Calculated properties

[PBEsol] NiRh4Si2 (R-3m): length of lattice vector a = 4.023 Å, lattice parameter c = 19.67 Å
[r2SCAN] WV2TiN2 (Imm2): length of lattice vector a = 3.936 Å, unit cell dimension b = 4.221 Å, lattice parameter c = 8.264 Å, density = 8.747 g cm⁻³, ⟨dNN⟩ = 2.001 Å, smallest interatomic separation = 1.969 Å
[r2SCAN] wurtzite-stannite CdCu2SiS4, Zn at the Si position (ZnSi), 1 in every 4 substituted: length of lattice vector a = 7.615 Å, unit cell dimension b = 6.481 Å, lattice parameter c = 6.269 Å, mean dopant–neighbour distance over the 4 closest atoms = 2.296 Å, volume change per atom = 1.190 %
[r2SCAN] rubidium copper trifluoride (Cmmm), Ba at the Rb position (BaRb), 1 in every 6 substituted: length of lattice vector a = 8.186 Å, unit cell dimension b = 8.193 Å, lattice parameter c = 4.092 Å, mean dopant–neighbour distance over the 12 closest atoms = 2.816 Å, volume change per atom = -1.732 %
[r2SCAN] SnHgCu2SSe3 (Cm), In at the Sn position (InSn), 1 in every 4 substituted: length of lattice vector a = 8.156 Å, unit cell dimension b = 8.166 Å, lattice parameter c = 7.001 Å, mean dopant–neighbour distance over the 4 closest atoms = 2.570 Å, volume change per atom = -0.180 %
[r2SCAN] Co3Ru2 (P3m1): length of lattice vector a = 2.618 Å, lattice parameter c = 20.30 Å
[PBEsol] Ir3Fe (Pm-3m), In at the Fe position (InFe), 1 in every 8 substituted (remark: doubtful: the cells may be in different spin or electronic states, so their differences needn't come from the stated change): length of lattice vector a = 3.791 Å, mean dopant–neighbour distance over the 12 closest atoms = 2.763 Å, volume change per atom = 3.647 %
[r2SCAN] AgLa5Mg4 (P4/mmm), Cu at the Ag position (CuAg), 1 in every 4 substituted: length of lattice vector a = 3.942 Å, lattice parameter c = 19.63 Å, mean dopant–neighbour distance over the 8 closest atoms = 3.237 Å, volume change per atom = -0.600 %
[r2SCAN] TiIn3Y3S8 (R-3m): length of lattice vector a = 7.748 Å, lattice parameter c = 22.23 Å
[r2SCAN] PtRh3Ir3 (R-3): length of lattice vector a = 7.178 Å, lattice parameter c = 13.31 Å, density = 18.13 g cm⁻³, ⟨dNN⟩ = 2.691 Å, smallest interatomic separation = 2.682 Å
[PBEsol] Ni5Pd4Fe2Mn (P4/mmm), Pt at the Ni position (PtNi) (next to 4 Mn and 8 Ni), 10% Pt doping: length of lattice vector a = 3.699 Å, lattice parameter c = 10.94 Å, mean dopant–neighbour distance over the 12 closest atoms = 2.579 Å, volume change per atom = 1.733 %
[r2SCAN] tellurium trioxide (R-3c), Ta at the Te position (TaTe), 6.25% Ta doping: length of lattice vector a = 4.967 Å, lattice parameter c = 13.13 Å, mean dopant–neighbour distance over the 6 closest atoms = 1.957 Å, volume change per atom = 1.265 %
[r2SCAN] CuInW2O8 (P2), S substituting for O (site 3 of 4), 1 in 16: length of lattice vector a = 4.923 Å, unit cell dimension b = 5.980 Å, lattice parameter c = 5.070 Å, mean distance between the dopant and the closest atom = 2.192 Å, volume change per atom = 6.971 %
[PBEsol] zircon-type bismuth vanadate, Zr at the Bi position (Zr_Bi), 1 in every 6 substituted: length of lattice vector a = 7.210 Å, lattice parameter c = 6.368 Å, mean dopant–neighbour distance over the 8 closest atoms = 2.256 Å, volume change per atom = -3.116 %
[PBEsol] TaInBaO5, film, in (110) orientation,, thickness ≈ 11 Å, indices referred to the ordered cell: length of lattice vector a = 6.065 Å, unit cell dimension b = 7.710 Å, ⟨dNN⟩ = 2.034 Å, vertical distance between the top and bottom atoms = 9.097 Å
[PBEsol] Ni2Pd2CuAg (P-1): length of lattice vector a = 3.835 Å, unit cell dimension b = 4.470 Å, lattice parameter c = 5.213 Å, density = 10.65 g cm⁻³, ⟨dNN⟩ = 2.600 Å, average nearest-neighbor distance around Pd (CN = 12) = 2.643 Å